DFT results

rev-vdW-DF2//r²SCAN+rVV10 predicts that the reaction Mo(MeCp)(CO)2(NO) → O* + C8H7MoNO2* (Mo(MeCp)(CO)2(NO) = dicarbonyl(methylcyclopentadienyl)(nitrosyl)molybdenum) at a full inhibitor layer of acetylacetone (enol) (bound by Hacac → C5H7O2* + ½ H2; 3.3 per nm²) on bare (110) face of molybdenum (1.54 nm² supercell) (remark: not checked against measurements; a spectator ligand has slipped on or left its metal; the inhibitors move aside, over an unknown barrier) has a ΔE$_{rxn}$ (separated reactants → adsorbed products) of -0.64 eV.
r²SCAN+rVV10 predicts that the reaction Si-C + H2 → Si-H + H-C of one molecule with one Si-C bond in amorphous organosilicate dielectric (SiCOH) with a CH$_{2}$ bridge fraction of 0.25 (model composition Si$_{32}$C$_{16}$O$_{48}$H$_{32}$) (for one representative 1.86 Å Si–C bond, attacked Si coordinated by 2 O and 2 C, leaving C by 2 H and 2 Si, at 107°, 110° and 115° to the breaking bond) (remark: this method missed its lab check on reaction energies; the glass is a bond-switching model) has an energy of the product minus that of the free molecule plus the empty glass of 0.87 eV.
rev-vdW-DF2 on r²SCAN+rVV10 geometries predicts that the reaction P-O + H2 → P-H + H-O of one molecule with one P-O bond in Si$_{32}$P$_{4}$O$_{74}$ model of phosphosilicate glass with one phosphorus atom per eight silicon atoms (one typical scissile bond of 1.57 Å, first coordination shell of the attacked P: 4 O, of the leaving O: 1 P and 1 Si subtending 153°) (remark: the same calculation in r2SCAN+rVV10 missed its lab check on reaction energies; the glass is a bond-switching model) has an energy of the product minus that of the free molecule plus the empty glass of 0.39 eV.
rev-vdW-DF2 predicts that SiCl$_{2}$N(CH$_{3}$)$_{2}$* → N(CH$_{3}$)$_{2}$* + SiCl$_{2}$* over the Si-terminated (011) facet of RhSi (MnP-type structure, b < a < c) (remark: not checked against measurements) has a ΔE$_{r}$ (each adsorbed species calculated separately) of 0.25 eV.
r²SCAN+rVV10 predicts that the reaction [C4H9S]* + HfCl4 → Cl* + [C4H9S]HfCl3 at a full inhibitor layer of butanethiol (bound by BuSH → C4H9S* + ½ H2; 6.1 per nm²) on bare Co(0001) (1.47 nm² cell) (remark: not checked against measurements) has a ΔE$_{rxn}$ (separated reactants → adsorbed products) of 0.41 eV.
r²SCAN+rVV10 predicts that the reaction O-H* + Ru(C6H6)(chd) → O-Ru(C6H6)(chd·H)* (Ru(C6H6)(chd) = (benzene)(1,3-cyclohexadiene)ruthenium) at a full inhibitor layer of (dimethylamino)trimethylsilane (bound by SiMe3(NMe2) + H* → SiC3H9* + C2H7N; 2.8 per nm²), less one molecule per cell, on amorphous SiO2 with 4.1 OH per nm² (1.45 nm² cell) (remark: not checked against measurements; one patch of a glass that a learned potential made; the slab has a lower form) has a ΔE$_{rxn}$ (separated reactants → adsorbed products) of -0.07 eV.
rev-vdW-DF2 predicts that the reaction IrH(CO)3* → Ir(CO)3* + H* on Ir(111) (remark: this method puts whole depositions too far uphill) has a ΔE$_{r}$ (each adsorbed species calculated separately) of -0.15 eV.
r²SCAN+rVV10 predicts that the reaction O-H* + MoO2Cl2 → O-MoO2Cl* + HCl at a full inhibitor layer of (dimethylamino)trimethylsilane (bound by SiMe3(NMe2) + H* → SiC3H9* + C2H7N; 2.0 per nm²) on β-Si3N4(0001) with 6.0 OH and 6.0 NH per nm² (1.50 nm² cell) (remark: not checked against measurements; the slab has a lower form) has a reaction energy to the fully separated products, referenced to the separated reactants of 0.45 eV.
rev-vdW-DF2//r²SCAN+rVV10 predicts that the reaction [S]* + HfCp(NMe2)3 → NMe2* + [S]Hf(C5H5)(NMe2)2* (HfCp(NMe2)3 = (cyclopentadienyl)tris(dimethylamido)hafnium) at a full inhibitor layer of benzenethiol (bound by PhSH → C6H5* + S* + ½ H2; 1.9 per nm²) on bare (0001) face of ruthenium (1.57 nm² supercell) (remark: not checked against measurements) has a ΔE$_{rxn}$ (separated reactants → adsorbed products) of 0.15 eV and a reaction energy to the fully separated products, referenced to the separated reactants of 4.03 eV.
ωB97M-V//r²SCAN+rVV10 predicts that the reaction CH3* + H* → CH2* + H2(g) (elimination from an adsorbed fragment; the group's H leaves with the other site's H) at two bonded surface atoms (Ga-CH3 and N-H) on otherwise clean GaN(10-10) (1.32 nm² cell) (remark: not checked against measurements) has a reaction energy to the separated products at the best site found of 2.76 eV.
RPBE//rev-vdW-DF2 gives the loss of one H atom from adsorbed CH$_{3}$C(O)NCH to the Cu(111) surface, leaving CH$_{3}$C(O)NC* and H* (remark: not checked against measurements) a ΔE$_{r}$ (each adsorbed species calculated separately) of -0.13 eV.
rev-vdW-DF2 on r²SCAN+rVV10 geometries predicts that the reaction Si-O + HCl → Si-Cl + H-O of one molecule with one Si-O bond in 7 at.% F-doped silica glass (SiOF) modeled as Si$_{36}$F$_{8}$O$_{68}$ (at one 1.59 Å bond picked as typical, with the attacked Si bonded to 1 F and 3 O, and the leaving O to 2 Si at an angle of 153° to the bond) (remark: the same calculation in r2SCAN+rVV10 missed its lab check on reaction energies; the glass is a bond-switching model; the attacked bond doesn't fully break) has an energy of the product minus that of the free molecule plus the empty glass of 0.98 eV.
r²SCAN+rVV10 gives the etch step *OH + *OH → *O + H2O(g) (H2O forming from OH and a neighbouring OH; once the site has reacted with 2 HCl) on uncovered amorphous HfO$_{2}$ surface (1.19 nm² surface cell) (remark: not checked against measurements; one patch of a glass that a learned potential made; other bonds change too; the initial surface may have a lower form) a reaction energy to the separated products, at the best site found of 1.32 eV.
r²SCAN+rVV10//rev-vdW-DF2 predicts that the reaction Al(acac)Cl* → AlCl* + acac* on Al-terminated RuAl(100) (acac: acetylacetonate) (remark: this method puts whole depositions too far uphill) has a ΔE$_{r}$ (each adsorbed species calculated separately) of 2.25 eV.
RPBE//rev-vdW-DF2 gives the reaction C$_{2}$H$_{5}$* + O* → C$_{2}$H$_{4}$* + OH* on the Ni(111) surface (remark: not checked against measurements) a ΔE$_{r}$ (each adsorbed species calculated separately) of 0.01 eV.
optB88-vdW//rev-vdW-DF2 predicts that splitting of chemisorbed HCHO into adsorbed CH$_{2}$ and an oxygen adatom on Si-terminated TaSi$_{2}$(10$\bar{1}$2) (remark: not checked against measurements; the surface itself rearranges) has a ΔE$_{r}$ (each adsorbed species calculated separately) of -1.37 eV.
rev-vdW-DF2 predicts that breakdown of Rh(CH$_{2}$CHCH$_{2}$)(CO) already adsorbed on rhodium (211) into Rh(CO)* and CH$_{2}$CHCH$_{2}$* (remark: this method puts whole depositions too far uphill) has a ΔE$_{r}$ (each adsorbed species calculated separately) of -0.14 eV.
r²SCAN+rVV10//rev-vdW-DF2 predicts that the reaction CH3NCH* → CH3N* + CH* on Si/Ti-terminated C54-TiSi2(131) (axes a < b < c) (remark: not checked against measurements) has a ΔE$_{r}$ (each adsorbed species calculated separately) of -1.05 eV.
HSE06-D3(BJ)//r²SCAN+rVV10 predicts that the reaction O-[C3H9Si]* + Zr(NMe2)4 → O-Zr(NMe2)3* + [C3H9Si]NMe2 (Zr(NMe2)4 = tetrakis(dimethylamido)zirconium) at a full inhibitor layer of (dimethylamino)trimethylsilane (bound by SiMe3(NMe2) + H* → SiC3H9* + C2H7N; 3.0 per nm²) on hydroxylated m-ZrO$_{2}$($\bar{1}$11) with 4.5 × 10¹⁴ bridging OH/cm² (1.33 nm² supercell) (remark: not checked against measurements) has a ΔE$_{rxn}$ (separated reactants → adsorbed products) of 2.01 eV and a reaction energy to the fully separated products, referenced to the separated reactants of -0.15 eV.
r²SCAN+rVV10 gives the reaction Zr-O + H2O → Zr-OH + H-O of one molecule with one Zr-O bond in amorphous phase of Zr$_{2}$Al$_{2}$O$_{7}$ (local geometry of one bond selected for a low transition state: length 2.18 Å, Zr–O–Zr angles involving it 104° and 133°, 6 O nearest neighbours at the attacked Zr, 3 Zr at the leaving O) (remark: this method missed its lab check on reaction energies; a learned potential made the glass; other bonds change too; the search is unsure in glasses with a metal; the attacked bond doesn't fully break) an energy of the product minus that of the free molecule plus the empty glass of -0.52 eV.
RPBE//rev-vdW-DF2 gives the ring opening of cyclic C6* to a C6* chain on the Si-terminated NiSi$_{2}$(111) surface (chain-C6: a chain of bare carbon atoms, ring-C6: a ring of bare carbon atoms) (remark: not checked against measurements; the surface itself rearranges) a ΔE$_{r}$ (each adsorbed species calculated separately) of -1.53 eV.
rev-vdW-DF2 on r²SCAN+rVV10 geometries gives the reaction Al-O + H2O → Al-OH + H-O of one molecule with one Al-O bond in amorphous phase of Al$_{3}$O$_{3}$N (at one 1.77 Å bond picked for a low product, with the attacked Al bonded to 3 O and 1 N, and the leaving O to 3 Al at angles of 92° and 134° to the bond) (remark: the same calculation in r2SCAN+rVV10 missed its lab check on reaction energies; a learned potential made the glass; other bonds change too; the search is unsure in glasses with a metal; the molecule splits at another bond first) an energy of the product minus that of the free molecule plus the empty glass of -0.65 eV.
rev-vdW-DF2//r²SCAN+rVV10 gives the reaction Si-H* + SiH3Cl → Si-SiH2Cl* + H2 on H/Si(100)-(2×1) at one H per dimer atom (1.18 nm² supercell) (remark: not checked against measurements) a ΔE$_{rxn}$ (separated reactants → adsorbed products) of -0.31 eV, a reaction energy to the fully separated products, referenced to the separated reactants of -0.27 eV and a desorption energy E$_{des}$ of the gas-phase product of 0.04 eV.
r²SCAN+rVV10 predicts that the etch step *Mg + *OH + HCl(g) → *Mg-Cl + H2O(g) (HCl turning OH into H2O; once the site has reacted with 1 HCl) on unpassivated MgO(100) surface (1.41 nm² surface cell) (remark: not checked against measurements; other bonds change too) has a net energy change from separated reactants to separated products at the best site located of 0.51 eV.
HSE06-D3(BJ)//r²SCAN+rVV10 predicts that the reaction N-H* + HfI4 → N-HfI3* + HI on AlN(0001), with NH2 on three in four of the top Al atoms and NH3 on the rest (1.00 nm² cell) (remark: not checked against measurements; the polar slab has an unscreened field) has a reaction energy to the fully separated products, referenced to the separated reactants of -1.54 eV.
ωB97M-V//r²SCAN+rVV10 predicts that the etch step *Sn + *OH + HCl(g) → *Sn-Cl + H2O(g) (HCl turning OH into H2O) on hydroxylated rutile SnO2(110), with 4.7 terminal OH and 4.7 bridging OH per nm² (1.29 nm² cell) (remark: not checked against measurements; sensitive to the slab's thickness) has an energy of the separated products relative to the separated reactants of -0.42 eV and a minimum ΔE$_{rxn}$ over the sites sampled (separated reactants → separated products) of -0.42 eV.
rev-vdW-DF2//r²SCAN+rVV10 gives the reaction O-H* + Hf(NMe2)4 → O-Hf(NMe2)3* + HNMe2 (Hf(NMe2)4 = tetrakis(dimethylamido)hafnium) at a full inhibitor layer of butanethiol (bound by BuSH + OH* → C4H9S* + H2O; 2.7 per nm²), less one molecule per cell, on amorphous TiO2 with 4.1 OH per nm² (1.46 nm² cell) (remark: not checked against measurements; one patch of a glass that a learned potential made) a ΔE$_{rxn}$ (separated reactants → adsorbed products) of -2.37 eV and a reaction energy to the fully separated products, referenced to the separated reactants of -1.62 eV.
optB88-vdW//r²SCAN+rVV10 gives the reaction MoOCl4 → MoOCl3* + Cl* at a full inhibitor layer of 3-hexyne (bound by hexyne → C6H9* + ½ H2; 3.4 per nm²), less one molecule per cell, on bare (110) face of tungsten (1.48 nm² supercell) (remark: not checked against measurements; its electronic state is in doubt) a ΔE$_{rxn}$ (separated reactants → adsorbed products) of -4.88 eV.
r²SCAN+rVV10//rev-vdW-DF2 predicts that the reaction MoCl$_{5}$* + SiCl$_{3}$* → MoCl$_{4}$* + SiCl$_{4}$* on the Si-terminated tetragonal MoSi$_{2}$(112) surface (remark: this method puts whole depositions too far uphill) has a ΔE$_{r}$ (each adsorbed species calculated separately) of 0.91 eV.
rev-vdW-DF2 on r²SCAN+rVV10 geometries gives the reaction Si-N + NH3 → Si-NH2 + H-N of one molecule with one Si-N bond in amorphous SiOCN with 11 at.% H (Si$_{40}$O$_{40}$N$_{18}$C$_{10}$H$_{14}$ model) (Si–N scission at a site chosen as representative, 1.77 Å bond, target Si bound to 1 O, 2 N and 1 C, leaving-group N shared by 3 Si with its other bonds at 107° and 122° to the cleaved one) (remark: the same calculation in r2SCAN+rVV10 missed its lab check on reaction energies; the glass is a bond-switching model; other bonds change too) an energy of the product minus that of the free molecule plus the empty glass of 1.58 eV.
r²SCAN on r²SCAN+rVV10 geometries gives the reaction Si-O + HF → Si-F + H-O of one molecule with one Si-O bond in amorphous SiO_x (x = 1.75) in a supercell of composition Si$_{40}$O$_{70}$ (cleavage of one 1.65 Å bond selected for a low-lying TS, attacked Si coordinated to 3 O and 1 Si, departing O to 2 Si, bond angle 135° at that O) (remark: the same calculation in r2SCAN+rVV10 missed its lab check on reaction energies; the glass is a bond-switching model) an energy of the product minus that of the free molecule plus the empty glass of -0.75 eV.
RPBE//rev-vdW-DF2 gives the surface reaction CH$_{3}$CH$_{2}$C(a) → CH$_{3}$CHC(a) + H(a) on the Si termination of TiSi(210) (unit cell axes b < c < a) (remark: not checked against measurements) a ΔE$_{r}$ (each adsorbed species calculated separately) of 0.34 eV.